- SrSnBr4 (space group P4/nmm), at 1 GPa: r²SCAN+rVV10 volume strain ε_V -4.064 %
- W2SeTe3 (space group P-3m1), at 4 GPa: PBE+D3(BJ) volume strain ε_V -6.130 %
- Au3Sn intermetallic (space group P-6m2), at 10 GPa: LDA volume strain ε_V -6.147 %
- WMoO6 (space group P4/mmm), at 9 GPa: PBE volume strain ε_V -3.684 %
- CoAg2Al intermetallic (space group P3m1), at 5 GPa: PBEsol volume strain ε_V -3.500 %
- hafnium molybdenum selenide HfMoSe5 (space group I4mm), at 3 GPa: PBEsol volume strain ε_V -8.323 %
- BiSbSeTe2 (space group R3m), at 3 GPa: PBE+D3(BJ) volume strain ε_V -5.932 %
- GeSb2Te4 (space group I-4m2), at 2 GPa: r²SCAN volume strain ε_V -3.994 %
- IInLiP (space group R3m), at 1 GPa: PBEsol volume strain ε_V -3.301 %
- SrHfP2 (space group R-3m), at 1 GPa: PBEsol volume strain ε_V -1.167 %
- 1T-PtSe2 (space group P-3m1), at 1 GPa: PBE+D3(BJ) volume strain ε_V -1.563 %
- lithium platinum oxide Li8PtO6 (space group R-3), at 5 GPa: PBEsol volume strain ε_V -4.250 %